Computed values

3R-niobium(IV) selenide, ultrathin sheet, 2-layer slab; PBEsol; D(E) averaged from about 0.2 eV below to about 0.2 eV above EF 0.869 states/eV per atom
ordered TiGe0.5Si1.5(100) surface [C2], 6.3 Å thick; PBEsol; D(E) averaged from about 0.2 eV below to about 0.2 eV above EF 0.655 states/eV per atom
Al2InGaTe3Se(010) surface [Immm], 14.6 Å thick; PBEsol; D(E) averaged from about 0.2 eV below to about 0.2 eV above EF 0.449 states/eV per atom
δ-tungsten mononitride(11-20) surface, 8.5 Å thick; PBEsol; D(E) averaged from about 0.2 eV below to about 0.2 eV above EF 0.529 states/eV per atom
TiNiSi2 [Pmn21], (100) surface, 5.7 Å film; PBE; D(E) averaged from about 0.2 eV below to about 0.2 eV above EF 0.724 states/eV per atom
orthorhombic platinum monosilicide(100) surface [Pnma], 11.2 Å thick; PBEsol; D(E) averaged from about 0.2 eV below to about 0.2 eV above EF 0.281 states/eV per atom
bcc indium metal(001) surface, 5.7 Å thick; PBE (remark: doubtful); D(E) averaged from about 0.2 eV below to about 0.2 eV above EF 0.599 states/eV per atom
HFeSe2(010) surface [Pnnm], 5.9 Å thick; vdW-DF-C09; D(E) averaged from about 0.2 eV below to about 0.2 eV above EF 0.926 states/eV per atom; spin polarization ratio near the Fermi energy -56.38 %; maximum local spin moment 2.409 μB
Ti2AgCu [P4mm], (110) surface, 6.7 Å film; r²SCAN+SOC; D(E) averaged from about 0.2 eV below to about 0.2 eV above EF 1.021 states/eV per atom
MnP-type palladium monosilicide(010) surface, 6.9 Å thick; PBEsol; D(E) averaged from about 0.2 eV below to about 0.2 eV above EF 0.367 states/eV per atom
PtCu2 [I4/mmm]; PBEsol; D(E) averaged from about 0.2 eV below to about 0.2 eV above EF 0.367 states/eV per atom; mean Fermi velocity ⟨vF⟩ 8.010 10⁵ m/s
Fe2Co4Ni, (100)-oriented film, ≈10-Å-thick layer with the outermost Co substituted by Ir, indices in the ordered crystal's lattice basis; PBEsol; D(E) averaged from about 0.2 eV below to about 0.2 eV above EF 1.117 states/eV per atom; spin polarization ratio near the Fermi energy -39.92 %; maximum local spin moment 2.611 μB
calcium disilicide, (11-20)-oriented film, ca. 10 Å thick, outermost calcium exchanged for lanthanum; PBE; D(E) averaged from about 0.2 eV below to about 0.2 eV above EF 0.347 states/eV per atom
TaMo2 [Fmmm], (100) surface, 7.9 Å film; r2SCAN; D(E) averaged from about 0.2 eV below to about 0.2 eV above EF 1.015 states/eV per atom
La2HgPbSi2(010) surface [Imm2], 9.1 Å thick; LDA; D(E) averaged from about 0.2 eV below to about 0.2 eV above EF 0.401 states/eV per atom
B2CTe [R3m]; r²SCAN+rVV10+SOC; D(E) averaged from about 0.2 eV below to about 0.2 eV above EF 0.204 states/eV per atom; mean Fermi velocity ⟨vF⟩ 7.180 10⁵ m/s